Calculated properties

RPBE at r2SCAN's lattice predicts that P incorporated on the Ge sublattice complexed with Hf incorporated on the Ge sublattice in hexagonal germanium oxide (charge state +1, C1 symmetry) has a mean distance from P to 4 O neighbours (for the defect's P) of 1.558 Å.
r2SCAN+rVV10 predicts that a gain peak (mostly the O-H stretch of OH bonded to Mg and Si) in the infrared difference spectrum (after less before, reacting groups only, field normal to the surface, 20 cm-1 line width) of the step Mg-O-H* + HfCl4 → Mg-O-HfCl3* + HCl (earlier: MgCp2 binds at O-H and loses Cp as CpH, then H2O replaces the grafted group's Cp with OH, releasing CpH) on hydroxylated α-cristobalite SiO2(101) (single silanols, 4.9 OH/nm²) (1.6 nm² supercell) (remark: such values missed their lab check in r2SCAN+rVV10; other bonds also changed, which the equation doesn't show; the product may have lower forms) has a harmonic wavenumber of 3740 cm-1.
CCSD(T)//ωB97X-D3(BJ) gives the gas-phase dissociative ionization e⁻ + LaCl3(OMe2) → LaCl3 + Me2O⁺ + 2 e⁻ (remark: not checked against measurements) a thermochemical threshold energy at 0 K of 11.17 eV.
PBEsol ΔSCF on r2SCAN+rVV10 geometries predicts that a surface Zr atom (bonded to 6 O, and to N of the adsorbate; 1.5 Å below the adsorbate-free surface's top heavy atom) beside the adsorbed product of the step O-Zr(NMe2)3* → O-Zr(NMe2)(NMeCH2)* + HNMe2 (earlier: Zr(NMe2)4 binds at O-H and loses NMe2 as HNMe2) on hydroxylated (-111) surface of monoclinic ZrO2 with 4.5 bridging OH groups per nm² (adsorbate coverage of 0.75 per nm²) (remark: its lab check passed, but had no case like this; the product may have lower forms; less sure for a transition metal in a compound) has a core-level Zr 3d5/2 binding-energy shift (relative to the substrate's own line) of -0.07 eV.
PBEsol on r2SCAN geometries predicts that one additional Ga atom in a low-density amorphous SiO2 network (mean over the most stable site of each cell) (remark: not checked against measurements; the glass is a bond-switching model) has a transition level above valence band (+1/0) of 4.54 eV.
r2SCAN with half a core hole gives an O atom (neighbours Ga at 1.83 Å (which has 4 O), Zn at 1.98 Å (4 O), Zn at 2.04 Å (5 O), In at 2.63 Å (6 O)) in InGaZnO4 quenched into the amorphous state at 3 K ps⁻¹ (melt-quench model no. 8, without defects, 1 eV smearing, energy calibration from the experimental ZnO peak position) (remark: such values missed their lab check; a learned potential made the glass) an onset of the O K-edge absorption (where the cross-section reaches 0.25 Mb) of 532.11 eV, a centroid of the O K-edge absorption (over 528 to 548 eV) of 538.78 eV, a peak energy of the O K-edge absorption (1st of 2 peaks) of 535.4 eV and a peak energy of the O K-edge absorption (2nd of 2 peaks) of 538.0 eV.
harmonic transition-state theory on rev-vdW-DF2 gives the reaction Ir(cyclo[CCH2CH2CHCHCH2CH2CH])* → Ir* + cyclo[CCH2CH2CHCHCH2CH2CH]* on Ir(111) precovered with 3.9 N per nm² (1.03 nm² surface supercell) (remark: this method missed its lab check on clean surfaces' barriers; the layer rearranges into a higher form than its reference, and a lower one may exist; a lower path may have been missed; DFT didn't follow the whole path; the saddle is mainly another motion than the bond's breaking) a log10 of the backward rate constant in s⁻¹ (300 °C, per site at unit coverages) of 0.9.
PBEsol gives an isolated Mo atom adsorbed on Ta(110) covered by two pseudomorphic Ti overlayers (remark: the added element's arrangement is assumed) an energy change on exchange with a surface atom of -0.957 eV.
optB88-vdW//rev-vdW-DF2 predicts that the elementary step CH3CH2OH(ad) → CH2CH2OH(ad) + H(ad) on acac-modified Mo(110) (ligand density 2.3 nm⁻²) (1.75 nm² cell, acac: acetylacetonate) (remark: the same calculation in rev-vdW-DF2 missed its lab check on clean surfaces' barriers; the layer has a lower arrangement that the search missed) has an activation barrier from the adsorbed reactant of 0.84 eV and a reverse activation barrier from the separately adsorbed products of 0.82 eV.
r2SCAN gives F incorporated on the O sublattice complexed with Al incorporated on the Ti sublattice in rutile titania (P42/mnm) (charge state 0) (remark: such values missed their lab check, which had only other elements) an initial-state Ti 2p binding-energy shift from the perfect crystal (one atom 2.5 Å from the defect's centre) of -0.05 eV, an initial-state Ti 2p binding-energy shift from the perfect crystal (one atom 2.9 Å from the defect's centre) of -0.15 eV and an initial-state Ti 2p binding-energy shift from the perfect crystal (one atom 3.7 Å from the defect's centre) of 0.01 eV.
r2SCAN with semicore states predicts that an O atom (bonded to 1 In and 2 Ga at 1.82 to 2.08 Å) in amorphous multicomponent oxide with In, Ga and Zn cations in a mole ratio of 3:1:1 (sample 8, generated by quenching, no defect introduced) (remark: such values missed their lab check; a learned potential made the glass) has a quadrupole coupling C_Q of ¹⁷O of 5.79 MHz.
DD-PBE0 on HSE06 geometries gives an interstitial H atom complexed with Ge incorporated on the Al sublattice in aluminum nitride (q = +1, S = 1/2, approximate Cs symmetry) (remark: this charge is never the stable one) a net spin on all the Al atoms of 0.07 electrons, a net spin on all the Ge atoms of 0.00 electrons, a net spin on all the H atoms of 0.54 electrons and a net spin on all the N atoms of 0.39 electrons.
PBE0-D3(BJ)/SMD//B3LYP-D4 gives the aqueous cleavage of the Si-N bond of Si(NH2)2(OH)-NHSiH3 (a cluster model of silicon nitride) by acid hydrolysis with H3O⁺ (2 further explicit waters, etchant at 1 mol/L, associative path) (remark: this method missed its lab check) a Gibbs energy of the reactant complex relative to the separated reactants (25 °C) of -36.2 kJ/mol, a Gibbs energy of the first transition state relative to the separated reactants (Si-O forms, 25 °C) of -11.6 kJ/mol, a Gibbs energy of the first intermediate relative to the separated reactants (adduct, 25 °C) of -23.9 kJ/mol, a Gibbs energy of the second transition state relative to the separated reactants (3 H transfers, 25 °C) of -19.1 kJ/mol, a Gibbs energy of the second intermediate relative to the separated reactants (adduct, 25 °C) of -79.1 kJ/mol and a Gibbs energy of the third intermediate relative to the separated reactants (adduct, 25 °C) of -36.8 kJ/mol.
rev-vdW-DF2 gives the reaction Rh(Me-amd)(CO)2* → Rh(CH3NC(CH3)NCH2)(CO)2* + H* on Rh(111) precovered with 5.1 C2H5 per nm² (1.57 nm² cell, Me-amd: N,N'-dimethylacetamidinate) (remark: this method missed its lab check on clean surfaces' barriers; a ligand is bound by another atom than usual) an activation barrier from the adsorbed reactant of 1.07 eV.
PBEsol on HSE06 geometries predicts that an interstitial N atom complexed with a Bi substitutional in silicon (charge +1, spin 1/2, about Cs symmetry, nucleus: Si with 4 Si at 2.34 to 2.36 Å, 5.73 Å from the atom with the most spin, mean of 2 alike) (remark: sensitive to the k-mesh; the isotropic part lacks core polarization) has an isotropic ²⁹Si hyperfine coupling a of -6.14 MHz and an axial ²⁹Si hyperfine coupling b (A∥ = a + 2b) of -0.92 MHz.
PBEsol on HSE06 geometries gives Ti incorporated on the Si sublattice complexed with P incorporated on the C sublattice in 4H-silicon carbide (4H, charge state 0, S = 1/2, C(k) and Si(k) sites, approx. Cs symmetry) (remark: not fully relaxed) a net spin on all the C atoms of 0.19 electrons, a net spin on all the P atoms of 0.03 electrons, a net spin on all the Si atoms of 0.24 electrons and a net spin on all the Ti atoms of 0.54 electrons.
binary-encounter-Bethe (BEB) theory on G0W0 levels//ωB97X-D3(BJ) predicts that gaseous TeMe(CF3) (name: methyl(trifluoromethyl)tellurium) (remark: not checked against measurements) has an electron-impact ionization rate coefficient (Maxwellian electrons, kT = 2 eV) of 5e-16 m³/s, an electron-impact ionization rate coefficient (Maxwellian electrons, kT = 3 eV) of 3.2e-15 m³/s, an electron-impact ionization rate coefficient (Maxwellian electrons, kT = 5 eV) of 1.8e-14 m³/s and an electron-impact ionization rate coefficient (Maxwellian electrons, kT = 10 eV) of 8.6e-14 m³/s.
rev-vdW-DF2//r2SCAN+rVV10 gives Ru(EtCp)2 adsorbed on bare wurtzite ZnO(10-10) (coverage 0.54 per nm², intact) (remark: not checked against measurements) an adsorption energy (negative if bound) of -1.15 eV.
B3LYP-D4/C-PCM gives Si-Si bond cleavage in SiF3-SiH(SiH3)2 (a cluster model of silicon) by OH⁻ in aqueous solution (extra explicit waters: 3, etchant: 1 M, mechanism: associative) (remark: this method missed its lab check) a Gibbs energy rise at 25 °C (between the two points that set ωB97M-V's barrier) of 59.4 kJ/mol.
r2SCAN with semicore states gives an In atom (bonded to 6 O at 2.07 to 2.40 Å) in amorphous In-Ga-Zn oxide (In:Ga:Zn = 2:1:2) (defect-free, quenched sample 7) (remark: such values missed their lab check, which had only other elements; a learned potential made the glass) a quadrupole coupling C_Q of ¹¹⁵In of 326 MHz.
r2SCAN predicts that Cl_i defect in amorphous In-Ga-Zn oxide, cation ratio In:Ga:Zn = 1:1:2 (where the charge -1 state is a chloride ion with Cl bound to one Zn at 2.34 Å and another at 2.38 Å, Fermi energy at the conduction band edge, relative to half a Cl2 molecule) (remark: a learned potential made the glass; not checked against measurements; one site in one model) has a formation energy (charge -1) of -1.76 eV.
r2SCAN+rVV10 gives Nb-doped KTaO3 perovskite (2 Nb replacing Ta per 8 f.u.) (single SQS, relaxed to zero stress) (remark: not checked against measurements) an energy relative to 0.75 perovskite KTaO3 + 0.25 perovskite KNbO3 of 5.9 meV per formula unit.
r2SCAN predicts that a Ga atom (bonded to 5 O; to 6 O without the defect; 2.31 Å from the defect) at an O vacancy (charge 0; the missing O was bonded to 3 Ga; nearest metals Ga at 1.6 Å, Ga at 1.7 Å, Ga at 2.3 Å, Ga at 2.9 Å and Ga at 3.1 Å) in amorphous ternary oxide containing indium and gallium in a mole ratio of 1 to 2 (remark: such values missed their lab check; a learned potential made the glass) has a quadrupole coupling C_Q of ⁷¹Ga of -16.0 MHz and a field-gradient asymmetry η of 0.69.
r2SCAN on HSE06 geometries predicts that La incorporated on the Hf sublattice complexed with La incorporated on the Hf sublattice in monoclinic hafnium dioxide (P21/c) (charge -1, spin 1/2, about C1 symmetry, nucleus: O with 2 Hf at 2.08 to 2.12 Å and 2 La at 2.38 to 2.39 Å, 2.52 Å from the atom with the most spin) (remark: this charge is never the stable one) has a net spin on the atom (in its Voronoi cell) of 0.055 electrons.